DFT results

When the band of the Sn-H stretch of SnH3 bonded to Si (the higher in wavenumber of 2 such; one mode per cell) at the reacting site after the step SnH4(g) → SnH3* + H* (at the two atoms of one dimer (bare Si and bare Si)) on bare Si(001)-2×1 (2.4 nm² cell) is calculated with DFT-PBEsol (remark: not checked against measurements; the product may have lower forms; rough, from few k-points), the per-cell infrared absorption intensity summed over x and y in the surface plane is 22 km/mol. We ran DFT-PBEsol on W solute substituting for Mo at the 71° mixed dislocation with Burgers vector 1/2⟨111⟩ in Mo (molybdenum) (space group Im-3m) (Burgers vector 1/2⟨111⟩, line along ⟨111⟩, glide plane (110), one defect per 8.1 Å of line) and found that its nearest-neighbor distance of W in the bulk is 2.71 Å and its Lowdin charge of W, bulk is 0.13 e. When the wet-etch step in which aqueous OH⁻ breaks the Si-H bond of SiGe (modeled as the cluster SiH(GeH3)2-H) (3 further explicit waters, etchant at 1 mol/L, associative path) is calculated with ωB97M-V/SMD//B3LYP-D4 (remark: this method missed its lab check), the electronic energy change on forming the reactant complex from the isolated reactants is -21.8 kJ/mol, the relative electronic energy of TS1 (Si–O bond forming, separated reactants = 0) is -14.1 kJ/mol, the electronic energy of the first intermediate (adduct) relative to the separated reactants is -40.2 kJ/mol, the electronic energy of the second saddle point (Si-H breaking) relative to the separated-reactant asymptote is 8.5 kJ/mol, the electronic energy of the bond-cleaved second intermediate (new substituent at the center) measured from the reactants at infinite separation is 0.7 kJ/mol and the ΔEel of the H-transfer transition state TS3 vs. separated reactants is 6.8 kJ/mol. When a pair of neutral Ta and Bi atoms in vacuum (lowest electronic state found, relative to the separate atoms) is calculated with scalar-relativistic CCSD(T) (remark: not checked against measurements), the pair potential V(r) at r = 1 Å is 353.6 eV and the pair potential V(r) at r = 1.1 Å is 228.9 eV. When interstitial fluorine atom at a 90° Shockley partial dislocation in Ge (germanium) (space group Fd-3m) (Burgers vector 1/6⟨112⟩, line along ⟨110⟩, glide plane (111), core structure: glide set, with the double-period reconstruction, one defect per 16.1 Å of line) is calculated with DFT-r2SCAN (remark: this method missed its lab check in Si), the segregation energy to the dislocation for charge state -1, sign chosen so that positive means attraction is 0.64 eV. We ran LAK ΔSCF on r2SCAN geometries on an O atom (neighbours Ga at 1.84 Å (which has 5 O), Ga at 1.84 Å (4 O), Ga at 2.07 Å (4 O); 2.46 Å from the defect) at an O vacancy holding one H (charge -1; as H on metal; the missing O was bonded to 3 Ga; nearest metals Ga at 1.5 Å, Ga at 1.7 Å, Ga at 1.9 Å, Ga at 3.3 Å and Ga at 3.5 Å) in amorphous gallium zinc oxide with an atomic Ga:Zn ratio of 5:1 (remark: not checked against measurements; a learned potential made the glass; metals trap two of the electrons, and in HSE06 such forms are almost never as stable as charge +1; without the cell's charged background, about 0.2 eV higher per unit of positive charge) and found that its O 1s XPS binding energy shift vs. the mean over O atoms in the defect-free film is -0.36 eV. We ran CCSD(T)//ωB97X-D3(BJ) on the gas-phase ion-pair formation e⁻ + MoHF2 → MoHF⁺ + F⁻ + e⁻ (remark: not checked against measurements) and found that its thermochemical onset at 0 K is 10.61 eV. We ran DFT-r2SCAN on an O atom (bonded to 2 In and 2 Zn; 3.18 Å from the defect) at an O vacancy holding one H (charge +1; as H on metal; the missing O was bonded to 2 Ga and 1 Zn; nearest metals Ga at 1.9 Å, Zn at 2.4 Å, Ga at 2.9 Å, Ga at 3.0 Å and In at 3.5 Å) in non-crystalline InGaZnO4 (remark: such values missed their lab check; a learned potential made the glass) and found that its ¹⁷O quadrupolar coupling constant C_Q is 2.07 MHz and its EFG asymmetry parameter η is 0.57. We ran DFT-PBEsol on the band of the bend of OH bonded to two Hf (the higher in wavenumber of 2 such; one mode per cell) at the reacting site before the step O-H* + SiMe2(NMe2)2 → O-SiMe2(NMe2)* + HNMe2 on hydroxylated monoclinic HfO2(-111) slab carrying 2.3 bridging and 2.3 terminal OH groups per square nanometer (1.3 nm² cell) (remark: not checked against measurements; rough, from few k-points) and found that its per-cell infrared absorption intensity summed over x and y in the surface plane is 120 km/mol. We ran r2SCAN with HSE06 band edges on the point defect As_Ga in gallium aluminum nitride GaAl7N8 (space group Cm) (an ordered alloy) and found that its E_ZPL (hole capture, initial charge 0) is 3.09 eV, its lattice reorganization energy λ (h⁺ capture, initial q = 0) is 1.31 eV, its mean phonon energy of the q → q + 1 hole-capture transition with q = 0 is 58 meV, its lower bound on the HR factor for hole capture at charge 0 is 22.5, its ΔEb (classical, nonradiative hole capture, q = 0) is 0.61 eV and its luminescence band width at room temperature for capture of a hole by the defect with charge 0 is 0.72 eV. When a nearest-neighbor H_i–N_i pair in hexagonal gallium(III) nitride (charge +1, spin 1/2, about C1 symmetry, nucleus: N with 1 N at 1.34 Å and 2 Ga at 1.91 to 1.92 Å, part of the defect and with the most spin) is calculated with r2SCAN on HSE06 geometries, the ¹⁴N quadrupole coupling constant e²qQ/h is -3.60 MHz and the N↑ − N↓ in the atom's Voronoi cell is 0.633 electrons. When WF6 adsorbed on bare α-quartz SiO2(0001), closed by siloxane bridges (coverage 0.70 per nm², intact) is calculated with rev-vdW-DF2//r2SCAN+rVV10 (remark: not checked against measurements), the E_slab+ads − E_slab − E_ads,free is -0.21 eV. When Ir(C2H4)2(acac)(ads) on Ir(211) (acac: acetylacetonate) is calculated with detailed balance with unit sticking on rev-vdW-DF2 (remark: this method missed its lab check on binding energies), the log10 of the rate constant for desorption in s⁻¹ at 200 °C is -14.2, the log10 of the rate constant for desorption in s⁻¹ at 300 °C is -8.2 and the log10 of the rate constant for desorption in s⁻¹ at 400 °C is -4.0. We ran PBE0-D3(BJ)/SMD//B3LYP-D4 on the Si-N cleavage reaction in silicon nitride wet etching by aqueous H2PO4⁻ (model cluster Si(NHSiH3)3-NH2) (3 further explicit waters, etchant at 1 mol/L, associative path) (remark: this method missed its lab check) and found that its free energy of the pre-reaction complex with respect to the isolated reactants at 25 °C is 6.4 kJ/mol, its G(TS1) − G(separated reactants) for Si–O formation at 25 °C is 37.8 kJ/mol, its free energy of the adduct intermediate relative to the isolated reactants at 25 °C is -8.5 kJ/mol, its ΔG‡(TS2) with respect to the separated reactants for Si–N bond scission at 25 °C is -3.1 kJ/mol and its G(product complex) − G(separated reactants) at 25 °C is -58.4 kJ/mol. We ran binary-encounter-Bethe (BEB) theory on Hartree-Fock orbitals with an ωB97M-V threshold on gaseous SiClBr2I (name: dibromochloroiodosilane) (remark: not checked against measurements) and found that its Maxwell-averaged electron ionisation rate coefficient ⟨σv⟩ at Te = 2 eV is 5.5e-16 m³/s, its Maxwell-averaged electron ionisation rate coefficient ⟨σv⟩ at Te = 3 eV is 4.5e-15 m³/s, its Maxwell-averaged electron ionisation rate coefficient ⟨σv⟩ at Te = 5 eV is 2.9e-14 m³/s and its Maxwell-averaged electron ionisation rate coefficient ⟨σv⟩ at Te = 10 eV is 1.4e-13 m³/s. We ran ωB97M-V//r2SCAN+rVV10 on the ligand transfer O* + BF3 → O-BF2* + F*, which hands F to a top Mo atom (originally bonded to 6 O) on bare α-MoO3(010) (1.29 nm² cell) (remark: not checked against measurements; a structure isn't fully relaxed; no saddle was found; the slab may be too thin) and found that its forward activation barrier starting from the adsorbed reactant is 0.91 eV and its maximum energy climb along the reaction path, from any state to a later one is 0.91 eV.